Simulation summary

DD-r2SCAN gives the point defect As$_{i}$ in zinc-blende AsGa (space group F$\bar{4}$3m, #216) (net spin 1 μB at charge 0 and 0 μB at charge -1, in a metastable form at charge 0) (remark: such values missed their lab check) an E(q = 0, R$_{eq}$ of q = -1) − E(q = 0, R$_{eq}$ of q = 0) of 0.28 eV, a HR factor, q = 0, starting at the q = -1 geometry of 33, a 1D effective phonon energy ħΩ, charge 0, 0/-1 CCD of 8 meV, an E(q = -1, R$_{eq}$ of q = 0) − E(q = -1, R$_{eq}$ of q = -1) of 0.32 eV, a HR factor, q = -1, starting at the q = 0 geometry of 25 and a 1D effective phonon energy ħΩ, charge -1, 0/-1 CCD of 12 meV.
DD-r2SCAN predicts that C$_{i}$-C$_{i}$ in 4H-CSi (space group P6$_{3}$mc, #186) (net spin 1 μB at charge +1 and 0 μB at charge 0) (remark: such values missed their lab check) has an E(q = +1, R$_{eq}$ of q = 0) − E(q = +1, R$_{eq}$ of q = +1) of 0.45 eV, a HR factor, q = +1, starting at the q = 0 geometry of 5.7, a 1D effective phonon energy ħΩ, charge +1, +1/0 CCD of 73 meV, an E(q = 0, R$_{eq}$ of q = +1) − E(q = 0, R$_{eq}$ of q = 0) of 0.51 eV, a HR factor, q = 0, starting at the q = +1 geometry of 6.0 and a 1D effective phonon energy ħΩ, charge 0, +1/0 CCD of 81 meV.
r2SCAN gives V$_{N}$-Ge$_{Al}$ in 2H-AlN (net spin 1 μB at charge -1 and 0 μB at charge -2, in a metastable form at charge -1) (remark: one charge is never the lowest (negative U); such values missed their lab check) an E(q = -1, R$_{eq}$ of q = -2) − E(q = -1, R$_{eq}$ of q = -1) of 0.92 eV, a HR factor, q = -1, starting at the q = -2 geometry of 27, a 1D effective phonon energy ħΩ, charge -1, -1/-2 CCD of 29 meV, an E(q = -2, R$_{eq}$ of q = -1) − E(q = -2, R$_{eq}$ of q = -2) of 0.97 eV, a HR factor, q = -2, starting at the q = -1 geometry of 30 and a 1D effective phonon energy ħΩ, charge -2, -1/-2 CCD of 27 meV.
r2SCAN predicts that O$_{N}$-Al$_{Si}$ in beta-N$_{4}$Si$_{3}$ (on the N site with 3 Si neighbours at a mean 1.73 Å, net spin 0 μB at charge 0 and 1 μB at charge -1) (remark: one charge is never the lowest (negative U); such values missed their lab check) has an E(q = 0, R$_{eq}$ of q = -1) − E(q = 0, R$_{eq}$ of q = 0) of 3.32 eV.
HSE06 predicts that Sc$_{Ga}$-Li$_{Ga}$ in α-GaN (net spin 1 μB at charge -1 and 0 μB at charge -2) (remark: such values missed their lab check) has an E(q = -1, R$_{eq}$ of q = -2) − E(q = -1, R$_{eq}$ of q = -1) of 0.56 eV, a HR factor, q = -1, starting at the q = -2 geometry of 13, a 1D effective phonon energy ħΩ, charge -1, -1/-2 CCD of 36 meV, an E(q = -2, R$_{eq}$ of q = -1) − E(q = -2, R$_{eq}$ of q = -2) of 0.77 eV, a HR factor, q = -2, starting at the q = -1 geometry of 16 and a 1D effective phonon energy ħΩ, charge -2, -1/-2 CCD of 43 meV.
r2SCAN gives F on O's site next to a vacancy of O in alpha-Al2O3 (space group R-3c) (net spin 1 μB at charge 0 and 0 μB at charge -1) (remark: such values missed their lab check) an E(q = 0, R$_{eq}$ of q = -1) − E(q = 0, R$_{eq}$ of q = 0) of 1.32 eV, a HR factor, q = 0, starting at the q = -1 geometry of 20, a 1D effective phonon energy ħΩ, charge 0, 0/-1 CCD of 58 meV, an E(q = -1, R$_{eq}$ of q = 0) − E(q = -1, R$_{eq}$ of q = -1) of 1.28 eV, a HR factor, q = -1, starting at the q = 0 geometry of 19 and a 1D effective phonon energy ħΩ, charge -1, 0/-1 CCD of 59 meV.
HSE06 gives H$_{i}$-N$_{O}$ in c-In$_{2}$O$_{3}$ (net spin 0 μB at charge +2 and 1 μB at charge +1, in a metastable form at charge +2) (remark: one charge is never the lowest (negative U); a lower electronic state was found; such values missed their lab check) an E(q = +2, R$_{eq}$ of q = +1) − E(q = +2, R$_{eq}$ of q = +2) of 2.06 eV.
HISS gives the point defect Nb$_{Ga}$ in 3C-GaP (net spin 1 μB at charge +1 and 2 μB at charge 0) (remark: such values missed their lab check) an E(q = +1, R$_{eq}$ of q = 0) − E(q = +1, R$_{eq}$ of q = +1) of 0.14 eV, a HR factor, q = +1, starting at the q = 0 geometry of 4.9, a 1D effective phonon energy ħΩ, charge +1, +1/0 CCD of 26 meV, an E(q = 0, R$_{eq}$ of q = +1) − E(q = 0, R$_{eq}$ of q = 0) of 0.14 eV, a HR factor, q = 0, starting at the q = +1 geometry of 4.8 and a 1D effective phonon energy ħΩ, charge 0, +1/0 CCD of 27 meV.
DD-r2SCAN gives the point defect Ti$_{Al}$ in rhombohedral perovskite AlLaO$_{3}$ (net spin 0 μB at charge +1 and 1 μB at charge 0) (remark: such values missed their lab check) an E(q = +1, R$_{eq}$ of q = 0) − E(q = +1, R$_{eq}$ of q = +1) of 1.08 eV, a HR factor, q = +1, starting at the q = 0 geometry of 21, a 1D effective phonon energy ħΩ, charge +1, +1/0 CCD of 44 meV, an E(q = 0, R$_{eq}$ of q = +1) − E(q = 0, R$_{eq}$ of q = 0) of 1.08 eV, a HR factor, q = 0, starting at the q = +1 geometry of 21 and a 1D effective phonon energy ħΩ, charge 0, +1/0 CCD of 44 meV.
HISS predicts that H$_{i}$-N$_{O}$ in β-Ga$_{2}$O$_{3}$ (on the O site with 3 Ga neighbours at a mean 1.87 Å, net spin 1 μB at charge +1 and 0 μB at charge 0, in a metastable form at charge 0) (remark: one charge is never the lowest (negative U); such values missed their lab check) has an E(q = +1, R$_{eq}$ of q = 0) − E(q = +1, R$_{eq}$ of q = +1) of 1.18 eV, a HR factor, q = +1, starting at the q = 0 geometry of 25, a 1D effective phonon energy ħΩ, charge +1, +1/0 CCD of 41 meV, an E(q = 0, R$_{eq}$ of q = +1) − E(q = 0, R$_{eq}$ of q = 0) of 1.21 eV, a HR factor, q = 0, starting at the q = +1 geometry of 25 and a 1D effective phonon energy ħΩ, charge 0, +1/0 CCD of 44 meV.
r2SCAN predicts that the point defect Au$_{Hf}$ in ordered Hf$_{0.5}$Zr$_{0.5}$O$_{2}$ (space group Pc, #7) (net spin 0 μB at charge -3 and 1 μB at charge -4) (remark: it has rearranged away from the named sites; one charge is never the lowest (negative U); such values missed their lab check) has an E(q = -3, R$_{eq}$ of q = -4) − E(q = -3, R$_{eq}$ of q = -3) of 1.40 eV, a HR factor, q = -3, starting at the q = -4 geometry of 94, a 1D effective phonon energy ħΩ, charge -3, -3/-4 CCD of 12 meV and a 1D effective phonon energy ħΩ, charge -4, -3/-4 CCD of 17 meV.
r2SCAN gives La$_{Hf}$-C$_{O}$ in m-HfO$_{2}$ (on the O site with 4 Hf neighbours at a mean 2.20 Å, net spin 0 μB at charge -1 and 1 μB at charge -2, in a metastable form at charge -2) (remark: a lower electronic state was found; such values missed their lab check) an E(q = -1, R$_{eq}$ of q = -2) − E(q = -1, R$_{eq}$ of q = -1) of 1.79 eV, a HR factor, q = -1, starting at the q = -2 geometry of 48, a 1D effective phonon energy ħΩ, charge -1, -1/-2 CCD of 34 meV and a 1D effective phonon energy ħΩ, charge -2, -1/-2 CCD of 27 meV.
DD-r2SCAN predicts that the point defect N$_{i}$ in monoclinic O$_{2}$Zr (space group P2$_{1}$/c, #14) (net spin 1 μB at charge -2 and 0 μB at charge -3) (remark: one charge is never the lowest (negative U); such values missed their lab check) has an E(q = -2, R$_{eq}$ of q = -3) − E(q = -2, R$_{eq}$ of q = -2) of 1.81 eV, a HR factor, q = -2, starting at the q = -3 geometry of 63, a 1D effective phonon energy ħΩ, charge -2, -2/-3 CCD of 26 meV, an E(q = -3, R$_{eq}$ of q = -2) − E(q = -3, R$_{eq}$ of q = -3) of 1.74 eV, a HR factor, q = -3, starting at the q = -2 geometry of 58 and a 1D effective phonon energy ħΩ, charge -3, -2/-3 CCD of 27 meV.
HISS predicts that the point defect Ni$_{Zn}$ in TeZn (space group F$\bar{4}$3m, #216) (net spin 2 μB at charge 0 and 1 μB at charge -1) (remark: such values missed their lab check) has an E(q = 0, R$_{eq}$ of q = -1) − E(q = 0, R$_{eq}$ of q = 0) of 0.17 eV, a HR factor, q = 0, starting at the q = -1 geometry of 12, a 1D effective phonon energy ħΩ, charge 0, 0/-1 CCD of 12 meV, an E(q = -1, R$_{eq}$ of q = 0) − E(q = -1, R$_{eq}$ of q = -1) of 0.16 eV, a HR factor, q = -1, starting at the q = 0 geometry of 12 and a 1D effective phonon energy ħΩ, charge -1, 0/-1 CCD of 12 meV.
r2SCAN predicts that the point defect La$_{Ca}$ in cubic CaF$_{2}$ (net spin 0 μB at charge -1 and 1 μB at charge -2) (remark: one charge would lose its carrier to a band; such values missed their lab check) has an E(q = -1, R$_{eq}$ of q = -2) − E(q = -1, R$_{eq}$ of q = -1) of 1.03 eV, a HR factor, q = -1, starting at the q = -2 geometry of 21, a 1D effective phonon energy ħΩ, charge -1, -1/-2 CCD of 41 meV, an E(q = -2, R$_{eq}$ of q = -1) − E(q = -2, R$_{eq}$ of q = -2) of 0.97 eV, a HR factor, q = -2, starting at the q = -1 geometry of 20 and a 1D effective phonon energy ħΩ, charge -2, -1/-2 CCD of 40 meV.
r2SCAN gives the point defect Ag$_{Sn}$ in tetragonal rutile O$_{2}$Sn (net spin 0 μB at charge +1 and 1 μB at charge 0) (remark: such values missed their lab check) an E(q = +1, R$_{eq}$ of q = 0) − E(q = +1, R$_{eq}$ of q = +1) of 0.65 eV, a HR factor, q = +1, starting at the q = 0 geometry of 12, a 1D effective phonon energy ħΩ, charge +1, +1/0 CCD of 43 meV, an E(q = 0, R$_{eq}$ of q = +1) − E(q = 0, R$_{eq}$ of q = 0) of 0.75 eV, a HR factor, q = 0, starting at the q = +1 geometry of 14 and a 1D effective phonon energy ħΩ, charge 0, +1/0 CCD of 43 meV.